Relaxed structures from a DFT study of Re on In's site in free-standing monolayer InSe

They can include metastable forms and reference structures, such as a clean host or a free molecule. Learned potentials proposed many of the starting structures, and made any amorphous part.

A slab (In71ReSe72, charge -1, net moment 1 μB), relaxed in r2SCAN+rVV10:
144
Lattice="24.0428 0 0 -12.0214 20.8217 0 0 0 21" pbc="T T F"
Se 4.011 2.315 7.767
Se 8.011 2.31 7.805
Se 12.021 2.315 7.795
Se 16.031 2.314 7.797
Se 20.037 2.311 7.782
Se -1.996 5.776 7.788
Se 1.995 5.774 7.789
Se 6.006 5.782 7.804
Se 10.018 5.784 7.798
Se 14.029 5.786 7.798
Se 18.039 5.783 7.807
Se -4.007 9.248 7.811
Se -0.001 9.245 7.812
Se 4.004 9.246 7.804
Se 8.016 9.253 7.795
Se 12.025 9.257 7.799
Se 16.03 9.256 7.802
Se -6.016 12.728 7.812
Se -2.008 12.722 7.805
Se 2 12.721 7.8
Se 6.01 12.722 7.795
Se 10.02 12.726 7.797
Se 14.027 12.731 7.808
Se -8.016 16.205 7.789
Se -4.016 16.198 7.814
Se -0.005 16.194 7.801
Se 4.007 16.194 7.8
Se 8.009 16.196 7.776
Se 12.02 16.196 7.784
Se -6.022 19.662 7.789
Se -2.012 19.666 7.805
Se 2.001 19.665 7.795
Se 6.009 19.659 7.776
Se 10.116 19.72 7.902
Se -0.005 2.181 7.967
Se -10.133 19.725 7.968
In 8.039 20.806 9.048
In 3.984 0.008 9.077
In 12.018 0 9.07
In 2 3.444 9.076
In -1.996 3.455 9.085
In 5.986 3.456 9.072
In 10.013 3.466 9.072
In 14.029 3.467 9.07
In 18.053 3.456 9.07
In -3.985 6.923 9.08
In 0.001 6.917 9.082
In 3.988 6.922 9.077
In 8.008 6.939 9.072
In 12.023 6.942 9.071
In 16.037 6.939 9.075
In -6.009 10.412 9.081
In -2.003 10.407 9.081
In 2.003 10.405 9.077
In 6.009 10.408 9.07
In 10.017 10.416 9.07
In 14.028 10.419 9.076
In -8.019 13.909 9.082
In -4.011 13.883 9.082
In -0.002 13.88 9.076
In 4.008 13.88 9.071
In 8.016 13.896 9.064
In 12.019 13.906 9.072
In -10.027 17.363 9.088
In -6.031 17.364 9.083
In -2.009 17.353 9.079
In 2.003 17.353 9.071
In 6.022 17.357 9.069
In 10.017 17.379 9.051
In -4.034 20.814 9.077
In 4.021 20.816 9.064
In 11.993 20.805 9.617
In 20.054 0.014 11.826
In 8.016 13.892 11.85
In 10.037 17.363 11.829
In 4.018 20.818 11.849
In 4.01 0.015 11.854
In 12.022 0.001 11.854
In -1.971 3.444 11.864
In 2.013 3.46 11.854
In 5.997 3.464 11.857
In 10.019 3.469 11.855
In 14.032 3.469 11.853
In 18.056 3.46 11.853
In -3.982 6.92 11.867
In 0.005 6.921 11.872
In 3.992 6.93 11.864
In 8.013 6.942 11.855
In 12.025 6.943 11.855
In 16.038 6.94 11.859
In -6.008 10.413 11.865
In -2.003 10.408 11.865
In 2.005 10.408 11.862
In 6.011 10.41 11.854
In 10.02 10.418 11.854
In 14.029 10.42 11.86
In -8.02 13.913 11.869
In -4.009 13.883 11.866
In 0 13.881 11.861
In 4.01 13.883 11.855
In 12.024 13.91 11.855
In -10.023 17.392 11.867
In -6.024 17.366 11.873
In -2.005 17.354 11.863
In 2.007 17.354 11.855
In 6.031 17.363 11.858
In -4.022 20.814 11.865
Re 11.847 20.716 12.258
Se 0.036 2.161 13.041
Se -10.124 19.774 13.043
Se 8.019 2.316 13.127
Se 12.026 2.316 13.13
Se 16.033 2.314 13.123
Se 20.039 2.31 13.141
Se 6.015 5.787 13.127
Se 10.021 5.786 13.128
Se 14.028 5.785 13.129
Se 18.036 5.78 13.13
Se -4.006 9.248 13.135
Se 0.002 9.252 13.134
Se 4.012 9.255 13.132
Se 8.018 9.257 13.13
Se 12.023 9.257 13.13
Se 16.028 9.254 13.136
Se -6.016 12.728 13.137
Se -2.003 12.724 13.138
Se 2.006 12.726 13.133
Se 6.014 12.723 13.126
Se 10.02 12.728 13.124
Se 14.023 12.731 13.132
Se -4.007 16.197 13.135
Se 0.003 16.195 13.134
Se 4.013 16.198 13.122
Se 8.02 16.189 13.13
Se 12.019 16.2 13.143
Se -1.999 19.669 13.133
Se 2.005 19.668 13.126
Se 6.009 19.674 13.128
Se 4.019 2.32 13.153
Se -1.992 5.774 13.161
Se 2.005 5.788 13.161
Se -8.016 16.21 13.163
Se 9.933 19.618 13.233
Se -6.003 19.664 13.163

A slab (In71ReSe72, charge -1, net moment 3 μB), relaxed in r2SCAN+rVV10:
144
Lattice="24.0428 0 0 -12.0214 20.8217 0 0 0 21" pbc="T T F"
Se 4.001 2.31 7.801
Se 8.003 2.31 7.826
Se 12.017 2.311 7.818
Se 16.028 2.307 7.827
Se 20.029 2.312 7.803
Se -2.002 5.792 7.795
Se 1.998 5.791 7.804
Se 6.002 5.776 7.827
Se 10.01 5.78 7.816
Se 14.02 5.779 7.813
Se 18.03 5.78 7.818
Se -4.006 9.257 7.806
Se 0.002 9.254 7.823
Se 4.01 9.257 7.819
Se 8.009 9.251 7.816
Se 12.014 9.252 7.813
Se 16.024 9.251 7.806
Se -6.008 12.724 7.807
Se -1.999 12.728 7.816
Se 2.011 12.73 7.821
Se 6.021 12.736 7.831
Se 10.012 12.727 7.825
Se 14.021 12.724 7.816
Se -8.007 16.193 7.797
Se -4.006 16.197 7.823
Se 0.009 16.199 7.821
Se 4.026 16.206 7.838
Se 8.032 16.219 7.828
Se 12.017 16.188 7.8
Se -6.008 19.658 7.808
Se -1.999 19.666 7.821
Se 2.02 19.668 7.832
Se 6.043 19.67 7.831
Se -0.011 2.219 7.959
Se -10.105 19.703 7.954
Se 10.16 19.745 8.01
In 20.079 0.009 9.126
In 1.994 3.467 9.088
In 5.982 3.453 9.1
In 10.009 3.464 9.092
In 14.024 3.464 9.092
In 18.046 3.458 9.094
In 22.03 3.474 9.084
In -3.999 6.937 9.081
In -0.003 6.929 9.096
In 3.992 6.937 9.096
In 8.004 6.936 9.092
In 12.015 6.937 9.087
In 16.027 6.938 9.085
In -6.012 10.41 9.078
In -2.004 10.41 9.088
In 2.006 10.413 9.094
In 6.011 10.417 9.095
In 10.011 10.413 9.091
In 14.022 10.411 9.084
In -8.015 13.89 9.081
In -4.008 13.882 9.089
In 0.005 13.884 9.094
In 4.014 13.889 9.102
In 8.024 13.914 9.106
In 12.019 13.898 9.092
In 14.022 17.344 9.083
In -6.022 17.354 9.097
In -2.001 17.352 9.094
In 2.014 17.354 9.103
In 6.038 17.367 9.118
In 10.046 17.38 9.124
In -8.026 20.814 9.089
In -4.017 20.812 9.097
In 0.006 20.819 9.096
In 4.04 20.814 9.107
In 0.087 0.049 9.607
In 3.925 0.041 11.856
In 2.002 3.381 11.855
In 5.982 3.453 11.888
In 10.006 3.463 11.875
In 14.018 3.464 11.875
In 18.031 3.456 11.879
In 21.952 3.507 11.861
In 0.002 6.914 11.884
In 3.98 6.927 11.881
In 8.002 6.934 11.875
In 12.014 6.936 11.871
In 16.023 6.937 11.868
In -4.011 6.953 11.867
In -2.004 10.408 11.873
In 2.004 10.41 11.878
In 6.008 10.414 11.879
In 10.009 10.408 11.874
In 14.02 10.408 11.867
In 18.028 10.41 11.862
In -8.007 13.873 11.866
In -4.01 13.883 11.873
In 0.003 13.883 11.878
In 4.011 13.886 11.886
In 8.02 13.914 11.893
In 12.009 13.888 11.877
In 14.012 17.263 11.86
In -6.032 17.366 11.885
In -2.005 17.352 11.879
In 2.009 17.353 11.887
In 6.034 17.364 11.908
In 10.035 17.408 11.902
In -4.033 20.806 11.883
In 0.001 20.818 11.88
In 4.038 20.811 11.895
In 8.074 20.81 11.904
Re 0.266 0.157 12.251
Se 10.203 19.77 13.042
Se 8.008 2.308 13.148
Se -0.073 2.399 13.141
Se 2 5.759 13.147
Se 6.002 5.781 13.147
Se 10.011 5.78 13.147
Se 14.018 5.783 13.145
Se 18.026 5.787 13.137
Se -0.001 9.25 13.141
Se 12.017 9.249 13.145
Se -4.017 9.265 13.145
Se 4.007 9.253 13.15
Se 16.025 9.252 13.141
Se -6.007 12.712 13.145
Se -2.003 12.725 13.147
Se 14.025 12.717 13.137
Se -4.011 16.196 13.143
Se -9.984 19.561 13.146
Se -6.035 19.674 13.147
Se 4.006 2.312 13.205
Se 12.013 2.313 13.152
Se 16.016 2.315 13.155
Se 20.008 2.314 13.184
Se -2.03 5.822 13.168
Se 8.009 9.247 13.152
Se 2.003 12.724 13.155
Se 6.015 12.726 13.155
Se 10.013 12.713 13.152
Se -7.996 16.154 13.166
Se 0 16.195 13.155
Se 4.01 16.197 13.161
Se 8.023 16.205 13.19
Se 12.008 16.17 13.179
Se -2.005 19.665 13.15
Se 2.007 19.668 13.156
Se 6.026 19.667 13.189

A slab (In71ReSe72, charge -1, net moment 1 μB), relaxed in HSE06:
144
Lattice="24.2335 0 0 -12.1167 20.9868 0 0 0 21" pbc="T T F"
Se 4.043 2.334 7.789
Se 8.077 2.329 7.819
Se 12.118 2.332 7.811
Se 16.16 2.331 7.813
Se 20.199 2.33 7.807
Se -2.012 5.817 7.811
Se 2.012 5.819 7.809
Se 6.056 5.829 7.819
Se 10.099 5.831 7.813
Se 14.141 5.831 7.815
Se 18.182 5.827 7.823
Se -4.039 9.32 7.827
Se -0.002 9.318 7.826
Se 4.036 9.32 7.819
Se 8.079 9.328 7.811
Se 12.121 9.331 7.816
Se 16.158 9.329 7.819
Se -6.065 12.829 7.828
Se -2.024 12.823 7.819
Se 2.015 12.821 7.816
Se 6.057 12.823 7.812
Se 10.099 12.829 7.815
Se 14.138 12.833 7.824
Se -8.084 16.336 7.812
Se -4.047 16.326 7.826
Se -0.005 16.321 7.816
Se 4.036 16.321 7.816
Se 8.071 16.323 7.797
Se 12.118 16.328 7.808
Se -6.071 19.82 7.809
Se -2.027 19.821 7.819
Se 2.017 19.82 7.812
Se 6.055 19.814 7.797
Se 10.188 19.873 7.905
Se -0.002 2.202 7.969
Se -10.211 19.884 7.968
In 10.094 17.521 9.044
In 8.105 20.967 9.043
In 4.01 0.005 9.072
In 12.114 -0.001 9.064
In -2.001 3.476 9.085
In 2.011 3.47 9.072
In 6.037 3.485 9.065
In 10.095 3.495 9.065
In 14.142 3.494 9.064
In 18.196 3.483 9.067
In -4.018 6.977 9.076
In 0.001 6.974 9.076
In 4.022 6.978 9.07
In 8.074 6.995 9.065
In 12.119 6.997 9.065
In 16.165 6.994 9.07
In -6.056 10.494 9.075
In -2.019 10.489 9.074
In 2.017 10.487 9.071
In 6.056 10.491 9.064
In 10.097 10.5 9.065
In 14.14 10.502 9.07
In -8.084 14.019 9.077
In -4.042 13.994 9.075
In -0.003 13.989 9.069
In 4.038 13.99 9.066
In 8.079 14.004 9.062
In 12.115 14.016 9.069
In -10.107 17.516 9.086
In -6.077 17.5 9.077
In -2.026 17.49 9.071
In 2.018 17.489 9.066
In 6.066 17.493 9.065
In -4.062 20.98 9.071
In 4.05 20.981 9.061
In 12.086 20.969 9.605
In 20.209 0.005 11.835
In 10.109 17.499 11.836
In 4.029 0.018 11.865
In 12.115 -0.001 11.862
In -1.978 3.456 11.879
In 2.028 3.478 11.865
In 6.048 3.492 11.864
In 10.099 3.496 11.862
In 14.144 3.495 11.862
In 18.199 3.485 11.865
In -4.013 6.972 11.877
In 0.006 6.975 11.879
In 4.025 6.985 11.871
In 8.077 6.997 11.862
In 12.121 6.998 11.863
In 16.166 6.995 11.868
In -6.055 10.495 11.874
In -2.018 10.489 11.872
In 2.019 10.489 11.869
In 6.057 10.492 11.862
In 10.099 10.501 11.863
In 14.141 10.503 11.869
In -8.085 14.025 11.878
In -4.041 13.994 11.873
In -0.002 13.99 11.868
In 4.04 13.992 11.864
In 8.077 14 11.861
In 12.118 14.018 11.866
In -10.112 17.546 11.88
In -6.073 17.504 11.88
In -2.023 17.491 11.87
In 2.02 17.489 11.864
In 6.074 17.498 11.867
In -4.054 20.98 11.872
In 4.047 20.981 11.86
Re 11.942 20.885 12.254
Se 0.043 2.178 13.039
Se -10.207 19.937 13.038
Se 4.058 2.342 13.141
Se 8.084 2.334 13.113
Se 12.121 2.333 13.115
Se 16.159 2.331 13.112
Se 20.196 2.322 13.127
Se -2.006 5.813 13.143
Se 2.023 5.833 13.142
Se 6.064 5.834 13.113
Se 10.101 5.832 13.114
Se 14.14 5.83 13.115
Se 18.18 5.824 13.118
Se -4.037 9.32 13.121
Se 0.001 9.324 13.121
Se 4.042 9.328 13.118
Se 8.081 9.33 13.115
Se 12.119 9.33 13.116
Se 16.156 9.327 13.123
Se -6.064 12.83 13.122
Se -2.02 12.824 13.124
Se 2.019 12.825 13.119
Se 6.058 12.822 13.114
Se 10.098 12.828 13.113
Se 14.134 12.832 13.12
Se -8.085 16.344 13.144
Se -4.041 16.325 13.121
Se 0 16.322 13.119
Se 4.04 16.324 13.111
Se 8.079 16.315 13.118
Se 12.109 16.33 13.128
Se -6.053 19.822 13.143
Se -2.017 19.823 13.119
Se 2.017 19.822 13.114
Se 6.052 19.826 13.117
Se 10.013 19.773 13.211

A slab (In71ReSe72, charge -1, net moment 3 μB), relaxed in HSE06:
144
Lattice="24.2335 0 0 -12.1167 20.9868 0 0 0 21" pbc="T T F"
Se 4.034 2.329 7.834
Se 8.072 2.332 7.844
Se 12.116 2.333 7.833
Se 16.159 2.331 7.838
Se 20.195 2.337 7.815
Se -2.013 5.828 7.824
Se 2.014 5.82 7.836
Se 6.055 5.824 7.844
Se 10.096 5.829 7.834
Se 14.137 5.829 7.832
Se 18.178 5.828 7.835
Se -4.037 9.326 7.827
Se 0.002 9.321 7.839
Se 4.04 9.323 7.833
Se 8.079 9.326 7.831
Se 12.117 9.328 7.83
Se 16.155 9.327 7.826
Se -6.058 12.828 7.826
Se -2.017 12.826 7.829
Se 2.022 12.826 7.831
Se 6.063 12.828 7.832
Se 10.098 12.829 7.834
Se 14.136 12.829 7.832
Se -8.076 16.33 7.822
Se -4.043 16.329 7.838
Se 0.002 16.326 7.831
Se 4.046 16.328 7.838
Se 8.082 16.333 7.823
Se 12.121 16.322 7.813
Se -6.069 19.822 7.835
Se -2.022 19.824 7.834
Se 2.024 19.824 7.834
Se 6.068 19.821 7.824
Se -0.009 2.222 7.989
Se -10.197 19.869 7.99
Se 10.195 19.879 7.956
In 12.119 -0.001 9.084
In 20.222 0.001 9.086
In 2.003 3.477 9.102
In 6.037 3.485 9.097
In 10.094 3.495 9.088
In 14.141 3.495 9.086
In 18.195 3.487 9.087
In 22.213 3.49 9.1
In -4.025 6.988 9.082
In -0.001 6.98 9.096
In 4.026 6.986 9.091
In 8.073 6.994 9.087
In 12.118 6.996 9.084
In 16.162 6.995 9.082
In -6.056 10.495 9.076
In -2.018 10.492 9.082
In 2.021 10.492 9.085
In 6.058 10.496 9.082
In 10.097 10.5 9.082
In 14.138 10.499 9.08
In -8.078 14.007 9.08
In -4.04 13.993 9.081
In 0.002 13.993 9.082
In 4.044 13.995 9.084
In 8.083 14.012 9.085
In 12.117 14.015 9.082
In -6.072 17.496 9.095
In -2.02 17.491 9.085
In 2.025 17.491 9.085
In 6.077 17.5 9.092
In 10.112 17.514 9.084
In 14.13 17.493 9.098
In -8.103 20.983 9.102
In -4.053 20.98 9.091
In 4.059 20.98 9.088
In 24.23 -0.002 9.596
In 4.036 0.033 11.89
In 12.122 -0.001 11.882
In 2.047 3.479 11.89
In 6.05 3.493 11.898
In 10.098 3.496 11.886
In 14.142 3.495 11.883
In 18.194 3.484 11.886
In 22.193 3.499 11.892
In -4.029 6.998 11.882
In 0.001 6.981 11.899
In 4.028 6.997 11.891
In 8.077 6.998 11.884
In 12.119 6.997 11.882
In 16.161 6.994 11.88
In -6.056 10.495 11.874
In -2.018 10.493 11.881
In 2.021 10.495 11.883
In 6.06 10.499 11.88
In 10.098 10.5 11.88
In 14.138 10.499 11.878
In -8.07 13.998 11.88
In -4.038 13.992 11.88
In 0.003 13.993 11.881
In 4.043 13.995 11.883
In 8.079 14.011 11.885
In 12.115 14.014 11.882
In -6.07 17.497 11.898
In -2.018 17.49 11.884
In 2.024 17.491 11.884
In 6.075 17.499 11.896
In 10.102 17.518 11.875
In 14.125 17.47 11.89
In -4.043 20.977 11.891
In 4.057 20.978 11.888
In 8.105 20.976 11.877
Re 0.113 0.061 12.255
Se 10.167 19.861 13.046
Se 8.085 2.331 13.138
Se 12.12 2.332 13.137
Se 16.156 2.332 13.133
Se 0.002 2.373 13.112
Se 6.062 5.837 13.138
Se 10.1 5.832 13.136
Se 14.138 5.831 13.134
Se 18.177 5.831 13.129
Se -4.042 9.336 13.132
Se 0.001 9.333 13.133
Se 4.044 9.337 13.137
Se 8.08 9.331 13.134
Se 12.118 9.329 13.132
Se 16.157 9.329 13.13
Se -6.053 12.819 13.131
Se -2.017 12.827 13.133
Se 2.021 12.828 13.135
Se 6.06 12.825 13.134
Se 10.097 12.826 13.13
Se 14.138 12.827 13.126
Se -4.034 16.321 13.132
Se 0.003 16.322 13.135
Se 4.039 16.323 13.134
Se -10.058 19.8 13.115
Se -2.009 19.82 13.137
Se 2.02 19.822 13.136
Se 4.057 2.343 13.187
Se 20.186 2.322 13.158
Se 2.028 5.845 13.156
Se -2.031 5.856 13.158
Se -8.061 16.299 13.156
Se 8.074 16.319 13.152
Se 12.104 16.319 13.156
Se -6.04 19.82 13.155
Se 6.052 19.819 13.154

A slab (In71ReSe72, charge -1, net moment 3 μB), relaxed in HSE06:
144
Lattice="24.2335 0 0 -12.1167 20.9868 0 0 0 21" pbc="T T F"
Se 4.04 2.337 7.809
Se 8.077 2.329 7.83
Se 12.121 2.332 7.827
Se 16.167 2.329 7.843
Se 20.204 2.325 7.842
Se -2.01 5.816 7.841
Se 2.016 5.828 7.824
Se 6.057 5.829 7.831
Se 10.099 5.829 7.825
Se 14.141 5.828 7.829
Se 18.184 5.823 7.842
Se -4.035 9.321 7.835
Se 0.001 9.32 7.842
Se 4.04 9.327 7.83
Se 8.081 9.328 7.826
Se 12.119 9.329 7.828
Se 16.158 9.326 7.829
Se -6.059 12.827 7.833
Se -2.018 12.824 7.832
Se 2.023 12.825 7.834
Se 6.063 12.829 7.833
Se 10.1 12.831 7.838
Se 14.137 12.831 7.837
Se -8.08 16.331 7.825
Se -4.042 16.325 7.837
Se 0.004 16.323 7.832
Se 4.049 16.327 7.844
Se 8.085 16.334 7.838
Se 12.111 16.327 7.827
Se -6.06 19.817 7.814
Se -2.018 19.821 7.829
Se 2.029 19.821 7.834
Se 6.077 19.82 7.844
Se 0.013 2.22 7.985
Se -10.186 19.878 7.956
Se 10.205 19.874 8.009
In 4.025 0.002 9.08
In -1.994 3.472 9.106
In 2.022 3.488 9.099
In 6.04 3.486 9.079
In 10.095 3.493 9.077
In 14.143 3.494 9.082
In 18.199 3.485 9.097
In -4.022 6.984 9.093
In 0.006 6.979 9.099
In 4.028 6.986 9.083
In 8.075 6.994 9.078
In 12.119 6.995 9.077
In 16.163 6.993 9.083
In -6.055 10.494 9.082
In -2.017 10.49 9.087
In 2.022 10.49 9.086
In 6.06 10.495 9.079
In 10.098 10.499 9.081
In 14.139 10.5 9.081
In -8.079 14.011 9.086
In -4.039 13.993 9.085
In 0.002 13.991 9.085
In 4.044 13.993 9.088
In 8.082 14.007 9.09
In 12.119 14.015 9.09
In -10.106 17.516 9.087
In -6.072 17.5 9.089
In -2.02 17.49 9.083
In 2.024 17.49 9.088
In 6.075 17.495 9.105
In 10.108 17.5 9.12
In -4.054 20.979 9.08
In 0.003 20.985 9.08
In 4.058 20.98 9.093
In 8.106 20.983 9.118
In 0.026 0 9.603
In 20.197 0.035 11.908
In 2.025 3.49 11.892
In 6.036 3.481 11.878
In 10.092 3.493 11.875
In 14.136 3.495 11.88
In 18.184 3.494 11.897
In 22.191 3.481 11.895
In -4.026 6.995 11.892
In 0.003 6.979 11.902
In 4.029 6.992 11.883
In 8.073 6.991 11.876
In 12.117 6.995 11.876
In 16.159 6.997 11.881
In -6.057 10.496 11.879
In -2.018 10.493 11.886
In 2.021 10.491 11.885
In 6.058 10.492 11.877
In 10.098 10.496 11.879
In 14.138 10.498 11.878
In -8.075 14.008 11.887
In -4.039 13.993 11.883
In 0.001 13.991 11.884
In 4.041 13.991 11.887
In 8.074 13.998 11.889
In 12.121 14.01 11.889
In -10.101 17.503 11.877
In -6.072 17.498 11.893
In -2.021 17.49 11.882
In 2.021 17.489 11.887
In 6.073 17.495 11.907
In 10.116 17.474 11.913
In -8.098 20.973 11.87
In -4.053 20.976 11.88
In -0.002 20.985 11.877
In 4.045 20.977 11.893
Re 24.127 0.023 12.264
Se -10.154 19.847 13.047
Se -0.01 2.349 13.11
Se 4.044 2.319 13.15
Se 8.077 2.33 13.125
Se 12.114 2.332 13.13
Se 16.148 2.332 13.137
Se 6.059 5.826 13.125
Se 10.098 5.828 13.127
Se 14.135 5.83 13.131
Se 18.172 5.837 13.138
Se -4.042 9.335 13.138
Se 0.001 9.331 13.136
Se 4.045 9.331 13.134
Se 8.079 9.324 13.129
Se 12.118 9.326 13.129
Se 16.156 9.329 13.132
Se -6.056 12.823 13.134
Se -2.018 12.827 13.137
Se 2.019 12.825 13.137
Se 6.056 12.815 13.137
Se 10.099 12.822 13.132
Se 14.141 12.822 13.132
Se -4.036 16.322 13.132
Se -0.001 16.322 13.136
Se 4.034 16.32 13.139
Se -2.017 19.822 13.131
Se 2.01 19.821 13.138
Se 10.054 19.801 13.149
Se 20.176 2.349 13.191
Se -2.025 5.845 13.159
Se 2.032 5.849 13.159
Se -8.068 16.316 13.154
Se 8.063 16.299 13.168
Se 12.136 16.313 13.169
Se -6.047 19.818 13.151
Se 6.039 19.819 13.163

A slab (In71ReSe72, charge -2, net moment 4 μB), relaxed in r2SCAN+rVV10:
144
Lattice="24.0428 0 0 -12.0214 20.8217 0 0 0 21" pbc="T T F"
Se 1.992 5.852 7.541
Se -0.014 2.276 7.596
Se 4.014 2.288 7.601
Se 8.017 2.308 7.637
Se 12.025 2.315 7.637
Se 16.037 2.318 7.645
Se 6 5.782 7.616
Se 10.013 5.787 7.631
Se 14.02 5.791 7.64
Se 18.025 5.794 7.635
Se -4.012 9.259 7.641
Se -0.009 9.263 7.622
Se 4.01 9.265 7.623
Se 8.013 9.263 7.634
Se 12.017 9.267 7.642
Se 16.021 9.267 7.644
Se -2.006 12.728 7.647
Se 2.008 12.733 7.635
Se 6.024 12.739 7.648
Se 0.005 16.2 7.648
Se 4.02 16.206 7.648
Se 8.031 16.221 7.643
Se 6.033 19.68 7.642
Se 20.066 2.344 7.693
Se -2.008 5.759 7.681
Se -6.02 12.742 7.653
Se 10.022 12.746 7.654
Se 14.022 12.744 7.653
Se -8.029 16.227 7.679
Se -4.008 16.2 7.656
Se 12.038 16.221 7.651
Se -10.083 19.735 7.707
Se -6.017 19.666 7.656
Se -1.999 19.666 7.652
Se 2.02 19.673 7.653
Se 10.106 19.738 7.704
In 3.964 0.009 8.947
In 7.998 -0.001 8.923
In 12.029 0.003 8.917
In 16.063 0.004 8.926
In 20.094 0.003 8.928
In 1.97 3.533 8.863
In 5.969 3.455 8.891
In 10.008 3.468 8.907
In 14.032 3.47 8.912
In 18.052 3.479 8.924
In -4 6.932 8.92
In 0.012 6.936 8.922
In 3.975 6.929 8.904
In 7.988 6.934 8.897
In 12.011 6.946 8.908
In 16.032 6.946 8.913
In -6.009 10.42 8.915
In -1.997 10.402 8.916
In 1.999 10.402 8.901
In 5.999 10.414 8.911
In 10.007 10.426 8.914
In 14.02 10.431 8.918
In -8.023 13.914 8.933
In -4.006 13.887 8.925
In 0.005 13.88 8.916
In 4.012 13.888 8.914
In 8.02 13.92 8.925
In 12.023 13.928 8.928
In -10.036 17.446 8.947
In -6.015 17.371 8.942
In -2.003 17.354 8.925
In 2.015 17.356 8.92
In 6.034 17.375 8.922
In 10.041 17.43 8.915
In -1.899 3.423 8.982
In 0.027 0.126 9.295
In 1.786 2.648 11.501
In 12.037 -0.001 11.701
In 16.074 -0.002 11.713
In 20.121 0.011 11.706
In 5.953 3.446 11.675
In 10.001 3.464 11.69
In 14.021 3.469 11.695
In 18.032 3.475 11.703
In 0.054 6.828 11.711
In 3.881 6.8 11.691
In -4.006 6.936 11.7
In 7.973 6.927 11.68
In 12.003 6.944 11.691
In 16.025 6.946 11.696
In -6.01 10.421 11.699
In -1.982 10.369 11.701
In 1.997 10.371 11.687
In 5.977 10.375 11.694
In 10 10.422 11.697
In 14.015 10.431 11.702
In -8.022 13.914 11.716
In -3.995 13.868 11.708
In 0.011 13.865 11.7
In 4.011 13.874 11.698
In 8.015 13.914 11.711
In 12.019 13.929 11.712
In -6.003 17.35 11.727
In -1.995 17.345 11.71
In 2.02 17.349 11.704
In 6.037 17.371 11.71
In -10.043 17.452 11.735
In 10.051 17.451 11.696
In -8.023 20.788 11.741
In -4.012 20.813 11.709
In -1.918 3.394 11.794
Re 0.227 0.355 12.013
Se 1.962 5.491 12.823
Se 5.987 5.768 12.943
Se 3.985 9.18 12.936
Se 10.2 19.785 12.865
Se 4.024 2.286 12.981
Se 8.005 2.317 12.956
Se 12.014 2.317 12.969
Se 16.013 2.32 12.977
Se 19.994 2.32 12.983
Se -2.031 5.809 12.973
Se 9.999 5.786 12.955
Se 14.01 5.791 12.963
Se 18.013 5.798 12.979
Se 0.013 9.204 12.957
Se 8.004 9.244 12.961
Se -4.018 9.264 12.973
Se 12.01 9.26 12.966
Se 16.018 9.265 12.968
Se -6.014 12.732 12.978
Se -1.989 12.699 12.969
Se 2.012 12.7 12.963
Se 6.011 12.706 12.961
Se 10.017 12.733 12.972
Se 14.017 12.737 12.981
Se -8.02 16.212 12.99
Se -3.985 16.174 12.988
Se 0.015 16.183 12.974
Se 4.022 16.189 12.97
Se 8.038 16.222 12.98
Se 12.015 16.222 12.993
Se -5.962 19.635 13.017
Se -1.982 19.663 12.975
Se 2.023 19.666 12.972
Se 6.045 19.67 12.99
Se -10.012 19.703 13.09
Se -0.209 2.359 13.459
